Simulation summary

HSEsol gives KNa2YBr5Cl (P1) (remark: doubtful: it includes the strain energy of another functional's geometry) an alloy formation enthalpy from the R3 parent compounds KNa2YCl6 and KNa2YBr6 of -1.385 meV atom⁻¹.